First-principles data

Within DFT-LDA, Ba2RuTaO6 (Fm-3m) (remark: doubtful) is found to have a spin polarization near the Fermi level of -23.06 % and a largest atomic spin magnetic moment of 0.393 Bohr magnetons.
Fe3PtNi (P4mm) (+1.6% uniaxial strain along [001]) was studied in DFT (PBEsol), where its spin polarization near the Fermi level equals -42.72 %, its largest atomic spin magnetic moment equals 2.761 Bohr magnetons and its axial stress under uniaxial loading (tensile positive) equals 2.009 GPa.
Within WC, CaCu5-type LaNi5 (P6/mmm, no. 191) (at 4 GPa) (remark: doubtful: the smearing may have much effect on the result) is found to have a spin polarization near the Fermi level of -3.13 % and a largest atomic spin magnetic moment of 0.096 Bohr magnetons.
Ba2CeMoO6 (P4/mmm, no. 123) was studied in DFT (PBEsol) (remark: doubtful), where its spin polarization near the Fermi level equals 40.38 % and its largest atomic spin magnetic moment equals 0.937 Bohr magnetons.
Within DFT (PBE), ordered Sr0.5Ca0.5MnBi2 (P4mm, no. 99) (remark: not the ground state) is found to have a spin polarization near the Fermi level of -22.38 % and a largest atomic spin magnetic moment of 3.634 Bohr magnetons.
Within WC, ErSi2 (P6/mmm, no. 191) (+2% uniaxial strain along [0001]) is found to have a spin polarization near the Fermi level of -92.09 % and a largest atomic spin magnetic moment of 2.487 Bohr magnetons.
Within DFT (PBEsol), an atomically thin sheet of VSe2 (+1.6% biaxial strain in its plane) (remark: not the ground state) is found to have a spin polarization near the Fermi level of -10.26 %, a largest atomic spin magnetic moment of 0.404 Bohr magnetons, a strain-induced change in total energy of 4.817 meV per atom and an average in-plane stress σ_2D (+ tensile, − compressive) of 1.397 N/m.
Within DFT-LDA, MnCoP (Pnma, no. 62) is found to have a spin polarization near the Fermi level of -10.76 % and a largest atomic spin magnetic moment of 2.160 Bohr magnetons.
Within DFT (PBE), rutile MoO2 (on the lattice of PtO2) is found to have a spin polarization near the Fermi level of 35.36 % and a largest atomic spin magnetic moment of 1.625 Bohr magnetons.
Co2Ni3Cu3 (P4mm) (+2% biaxial strain in the (110) plane) was studied in DFT (PBEsol), where its spin polarization near the Fermi level equals -65.16 % and its mean in-plane stress σ_∥ (positive = tensile) equals 3.251 GPa.
When unstrained Co2SiO4 (orthorhombic, Pnma) is measured, the ordered moment is 3.3 μB (for Co, 4.2 K). γ-Co2SiO4 (+3% biaxial strain in the (001) plane) was studied in DFT (PBE), where its spin polarization near the Fermi level equals -99.39 %, its largest atomic spin magnetic moment equals 2.534 Bohr magnetons and its strain-induced change in total energy equals 15.54 meV per atom.
Within LAK, La2MoN2O2 (P-6m2, no. 187) (remark: doubtful) is found to have a spin polarization near the Fermi level of 15.46 %.
SmCo2Al3 (P6/mmm, no. 191) (+1.5% biaxial strain in the (0001) plane) was studied in r2SCAN meta-GGA, where its spin polarization near the Fermi level equals 24.51 % and its largest atomic spin magnetic moment equals 5.304 Bohr magnetons.
Within DFT (PBEsol), Fe3PtB4 (Pm, no. 6) is found to have a spin polarization near the Fermi level of -61.86 % and a largest atomic spin magnetic moment of 1.355 Bohr magnetons.
Within DFT (PBEsol), Cs2TlMnH6 (Fm-3m, no. 225) is found to have a spin polarization near the Fermi level of -30.95 % and a largest atomic spin magnetic moment of 3.158 Bohr magnetons.
CoZnO2 (R-3m, no. 166) (started as R-3m) was studied in DFT (PBEsol) (remark: doubtful), where its spin polarization near the Fermi level equals -99.73 %.
Ca2RuNbO6 (P4/mmm, no. 123) was studied in PW91 (remark: doubtful), where its spin polarization near the Fermi level equals -51.81 %.
Sr2ZrIrO6 (P4/mmm, no. 123) was studied in DFT-LDA, where its spin polarization near the Fermi level equals -3.91 %.
Within DFT (PBEsol), Bi2RuFeO6 (R3) (+2% biaxial strain in the (0001) plane) (remark: doubtful) is found to have a spin polarization near the Fermi level of 39.17 %.
Ba2TiRuO6 (P4/mmm) (-1.5% biaxial strain in the (001) plane) was studied in DFT (PBEsol) (remark: doubtful: the run may have ended in a false, metastable or unconverged electronic or spin state), where its spin polarization near the Fermi level equals 9.65 %.
V2STe2 (P-6m2, no. 187) was studied in r²SCAN+rVV10, where its spin polarization near the Fermi level equals 63.50 % and its largest atomic spin magnetic moment equals 1.986 Bohr magnetons.
Sr2ZrRuO6 (Amm2, no. 38) (at 2 GPa) was studied in WC, where its spin polarization near the Fermi level equals 9.49 %.
TaV2MoSe6 (R3) was studied in DFT (PBEsol) (remark: doubtful: the average over energy may be far from the value at the Fermi level itself, and can even change the other way), where its spin polarization near the Fermi level equals 16.18 %.
Dy2IrNi (Fm-3m) (+1.5% uniaxial strain along [001]) was studied in r2SCAN meta-GGA, where its spin polarization near the Fermi level equals -86.55 % and its largest atomic spin magnetic moment equals 4.771 Bohr magnetons.
Within optB88-vdW, WMo2ReS8 (P3m1, no. 156) (+2% biaxial strain in the (0001) plane, other dimensions held) (remark: doubtful) is found to have a spin polarization near the Fermi level of 16.29 %.
SrCoSO (Cmcm, no. 63) (on the lattice of BaCoSO) was studied in DFT (PBE), where its spin polarization near the Fermi level equals -95.13 % and its largest atomic spin magnetic moment equals 2.381 Bohr magnetons.
CoPS3 (C2, no. 5) was studied in rVV10 (remark: not the ground state), where its spin polarization near the Fermi level equals 4.36 %.
Ti4Co5Ni (P4/mmm) was studied in RPBE, where its spin polarization near the Fermi level equals -11.73 %.
Mn3Co3Pt2 (P4mm, no. 99) (+1% biaxial strain in the (001) plane) was studied in DFT (PBE) (remark: not the ground state), where its spin polarization near the Fermi level equals -38.53 %, its largest atomic spin magnetic moment equals 3.498 Bohr magnetons and its mean in-plane stress σ_∥ (positive = tensile) equals 1.363 GPa.
Mg2LaCo9 (R-3m, no. 166) was studied in DFT (PBE) (remark: doubtful), where its spin polarization near the Fermi level equals -64.54 % and its largest atomic spin magnetic moment equals 1.526 Bohr magnetons.
An atomically thin sheet of TaVNb2S8 was studied in DFT (PBE) (remark: doubtful), where its spin polarization near the Fermi level equals 32.73 %.
Within r2SCAN meta-GGA, ZrNbTi2O8 (C222, no. 21) (+2.4% biaxial strain in the (010) plane) (remark: doubtful) is found to have a spin polarization near the Fermi level of 70.87 % and a largest atomic spin magnetic moment of 0.349 Bohr magnetons.